Computed values

- Zn2Mg4Ba3Sb6 [P31m]: HSE06 hybrid DFT calculated band gap 1.16 eV
- SnGa2In2Ag7 [Cmmm]: r2SCAN meta-GGA density of states N(E) averaged over approximately EF ± 0.4 eV 0.294 states/eV per atom
- MnMoV2 (110) surface [F-43m], thickness t = 6.2 Å: r2SCAN meta-GGA calculated band gap 0.00 eV
- Rh3Fe2Cr [Cmmm]: PBEsol+DMFT maximum long-time d-shell magnetic moment in the paramagnetic phase 2.269 Bohr magnetons, instantaneous d-shell moment (maximum over sites) 2.646 Bohr magnetons
- ZnMg3O4 [C2/c], V(Mg)^0 defect (site 1 of 2), supercell of 32 atoms: DSH total spin moment ms of the cell 2 Bohr magnetons
- rutile vanadium(IV) oxide (100) surface, thickness t = 11.3 Å: PBEsol+U density of states N(E) averaged over approximately EF ± 0.2 eV 0.212 states/eV per atom, spin polarization around the Fermi energy 100 %, maximum local spin moment 1.433 Bohr magnetons
- Sn2Hf3Se5Te5 [P1], V(Hf)^0 defect (site 3 of 3), supercell of 30 atoms: r2SCAN+D3(BJ) (remark: doubtful: the cell, or its vacuum, may be too small for this result) density of states N(E) averaged over approximately EF ± 0.4 eV 0.320 states/eV per atom
- aluminium antimonide (AlSb) [P4_2/mnm], (100) surface, thickness t = 7.5 Å: HISS+SOC VBM depth below vacuum 4.92 eV [measured: AlSb (F-43m): ionisation energy 5.2 eV]
- Mo2Cr [P-3m1], (0001) surface, 10.6 Å film: MACE-MPA-0 (machine-learned potential) surface formation energy 3.08 J m⁻²
- Cu2YLaSi2, (11-20)-oriented slab, slab thickness of about 8 Å, indexed in the ordered cell, Cu atoms nearest the surface replaced with Ni: HSE06 hybrid DFT calculated band gap 0.00 eV
- W5V3 [Im-3m], Nb(W) defect (next to 6 V and 2 W), sublattice concentration 1/20: HSE06 hybrid DFT density of states N(E) averaged over approximately EF ± 0.4 eV 0.579 states/eV per atom
- Mo3W2Nb4 [P-3m1], Zr(Nb) defect (14-fold site), sublattice concentration 1/16: r2SCAN+D3(BJ)-ATM (remark: doubtful: the average over energy may be far from the value at the Fermi level itself, and can even change the other way) density of states N(E) averaged over approximately EF ± 0.4 eV 0.594 states/eV per atom
- LuLa3O6 [Cm]: DFT (PBEsol) max. Γ phonon freq. (computed cell) 545.2 cm^-1
- SnGe2Si4 [R3m], neutral Si vacancy (site 2 of 8), 42-atom cell, from the pure elements: r2SCAN meta-GGA defect formation enthalpy ΔHf 1.40 eV
- Ba2H3I (11-20) surface [P-3m1], thickness t = 4.4 Å: WC calculated band gap 3.01 eV
- PtRuHfSi2 [I-4m2], Cu(Pt) defect, sublattice concentration 1/5: HSE06 hybrid DFT density of states N(E) averaged over approximately EF ± 0.4 eV 0.310 states/eV per atom
- RuTi3 [Fm-3m]: r2SCAN-L magnetic moment per atom 0.68 Bohr magnetons per atom
- Al2Ga2Rh3 (0001) surface [R-3m], thickness t = 13.5 Å: WC workfunction 4.69 eV
- ZnCdMgO3 [P-4m2], N(O) defect (next to 2 Cd and 2 Zn), sublattice concentration 1/24: PBEsol+D3(BJ) calculated energy gap between occupied and unoccupied states 0.000 eV
- iron(IV) chloride (FeCl4) [Cmmm]: BEEF-vdW calculated energy gap between occupied and unoccupied states 0.000 eV
- Rh2Ir7 [P-31m]: HSE06 hybrid DFT (remark: doubtful: it includes the strain energy of another functional's geometry) formation energy per atom -0.01 eV per atom
- SnFe3Hf2 [P6_3/mmc]: mBEEF density of states N(E) averaged over approximately EF ± 0.4 eV 0.552 states/eV per atom, spin polarization around the Fermi energy -9.91 %, maximum local spin moment 2.187 Bohr magnetons
- Zn3RhCa3 [P-1], V(Ca)^0 defect (7-fold site), 28-atom supercell, referenced to the pure elements: DFT (PBEsol) defect formation enthalpy ΔHf 1.30 eV
- NiFe8 (100) surface [I4/mmm], thickness t = 8.4 Å: r2SCAN meta-GGA workfunction 3.71 eV
- CdZn4Te5 [I-4], (100) surface, 19.4 Å film: WC calculated band gap 0.95 eV
- TlGaF6 [R-3], neutral Tl vacancy, 32-atom cell, from the pure elements: MS-B86bl (remark: doubtful: it includes the strain energy of another functional's geometry) defect formation enthalpy ΔHf 10.15 eV
- In5MgO8 [F-43m]: SevenNet-0 (machine-learned potential) ν_VRH 0.365, longitudinal acoustic velocity (polycrystalline average) 5.461 km/s, transverse elastic wave velocity in the polycrystal 2.515 km/s, ΘD (elastic) 349.4 K
- Zr2CoSi2 [C2/m]: HSE12s calculated band gap 0.00 eV
- IrPt3 [P4/nmm], (100) surface, 4.1 Å film: PET-OMat-S (machine-learned potential) surface formation energy 2.13 J m⁻²
- Ga5AlN5As [P3m1], neutral Al interstitial, 48-atom cell: DFT-LDA calculated energy gap between occupied and unoccupied states 0.000 eV
- Ni6Ge2Si (10-10) surface [P-62m], thickness t = 16.7 Å: HSE06 hybrid DFT calculated band gap 0.00 eV
- InGeBr3 (10-11) surface [R-3], thickness t = 12.2 Å: HSE06 hybrid DFT calculated band gap 2.39 eV